Simulation summary

Q: What does r2SCAN meta-GGA give for a neutral native O interstitial (O_i) in BaTl2Cr2O8 in #166 (26-atom supercell)?
A: The largest shift of a host atom is 0.215 Å.

Task: estimate the r2SCAN meta-GGA result for TaNbWMo in F-43m.
Answer: density of states within about 0.4 eV of the Fermi level 0.736 states/eV per atom

Q: What does HISS give for the (010) surface of NiGeP3 in Cc (21.1 Å film)?
A: The calculated band gap is 0.0 eV.

Q: What does r2SCAN meta-GGA give for the (001) PtNi2 surface in #141 (t_film = 11.0 Å)?
A: The net moment is 0.7 μB per atom.

Task: estimate the HSE12s result for the (10-10) Rb2LiTiCl6 surface in #164 (t_film = 6.0 Å).
Answer: largest spin moment on one atom 0.875 μB

Task: estimate the DFT (PBEsol) result for a (10-10) thin film of Co2Ni2Cu (~8 Å thick, indexed on the ordered crystal's axes, outermost Ni replaced by Ir).
Answer: work function 4.9 eV

Task: estimate the SOGGA result for As incorporated on the O sublattice (As_O) (6-fold site) in SrCu2O3 in #59 (1 in every 24 substituted) (remark: doubtful: it includes the strain energy of another functional's geometry).
Answer: substitution energy 5.5 eV

Q: What does PET-OMAD-S (machine-learned potential) give for Na incorporated on the In sublattice (Na_In) (site 1 of 2) in super-Cmcm indium antimonide (1 in every 12 substituted)?
A: The substitution energy is -0.2 eV.

Q: What does HISS give for the (100) TaSiP surface in #129 (t_film = 10.2 Å)?
A: The density of states within about 0.2 eV of the Fermi level is 0.156 states/eV per atom.

Task: estimate the r2SCAN+rVV10 result for WMoS2Te2 in #6.
Answer: mean spacing of the layers 6.848 Å

Q: What does DFT-LDA give for a neutral Bi interstitial in BiSb5Se6Te3 in P1 (30-atom cell, from the pure elements) (remark: doubtful: it includes the strain energy of another functional's geometry)?
A: The defect formation energy is 1.5 eV.

Task: estimate the mTASK result for the (100) NdCoSb2 surface in #129 (t_film = 4.3 Å).
Answer: net moment 1.2 μB per atom

Q: What does SOGGA11-X give for a neutral Se antisite on the Fe site (Se_Fe) in FeSeO3F in #14 (48-atom supercell) (remark: not the ground state; doubtful)?
A: The calculated widest gap near the Fermi level is 2.579 eV.

Q: What does HSE06 hybrid DFT give for the (0001) Fe3Pt surface in #166 (t_film = 3.4 Å)?
A: The work function is 4.2 eV.

Task: estimate the r2SCAN+D3(BJ) result for Zn incorporated on the W sublattice (Zn_W) in tungstenite (tungsten disulfide) in #194 (1 in every 8 substituted).
Answer: lattice constant a 3.208 Å, lattice constant c 12.27 Å, mean distance from the doped site to its 6 nearest neighbours 2.456 Å and change in volume per atom 1.451 %

Q: What does r2SCAN meta-GGA give for the (100) TiPd2Sn surface in #139 (t_film = 6.4 Å)?
A: The mean distance to the nearest neighbour is 2.713 Å, the distance between the film's outermost nuclei is 4.721 Å and the shortest distance between two atoms is 2.657 Å.

Task: estimate the HSE06 hybrid DFT result for Ta incorporated on the Nb sublattice (Ta_Nb) (next to 8 Mo and 6 Nb) in Nb4Mo5 in #164 (1 in every 16 substituted).
Answer: density of states within about 0.4 eV of the Fermi level 0.461 states/eV per atom

Q: What does DFT-LDA give for the (110) La3GaO surface in #12 (t_film = 12.4 Å) (remark: doubtful: it includes the strain energy of another functional's geometry)?
A: The surface energy is 1.0 J/m².

Q: What does DFT-LDA give for a neutral Ti antisite on the Ge site (Ti_Ge) in Ti3Mo3Ge2Si in #157 (27-atom cell, chemical potentials of the pure elements) (remark: doubtful: it includes the strain energy of another functional's geometry)?
A: The defect formation energy is 1.7 eV.

Task: estimate the HSE06 hybrid DFT result for sodium tetraiodoaluminate in #82.
Answer: calculated widest gap near the Fermi level 4.809 eV and calculated gap between filled and empty levels 4.809 eV

Q: What does DFT (PBEsol) give for a neutral native O interstitial (O_i) in Cr2TiO4 in #70 (28-atom supercell)?
A: The net spin moment of the cell is 0.000 μB and the largest spin moment on one atom is 2.858 μB.

Q: What does DFT-LDA give for the (11-20) NiCuAl2 surface in #160 (t_film = 5.5 Å) (remark: doubtful: it includes the strain energy of another functional's geometry)?
A: The surface energy is 1.8 J/m².

Task: estimate the r2SCAN meta-GGA result for a neutral Mo antisite on the Ta site (Mo_Ta) in TaW4Mo3 in #47 (32-atom supercell).
Answer: mean outward shift of the defect site's first shell of neighbours -0.021 Å and largest shift of a host atom 0.021 Å

Task: estimate the MACE-MPA-0 (machine-learned potential) result for Rb3TaS2Se2 in #42.
Answer: bulk modulus 15 GPa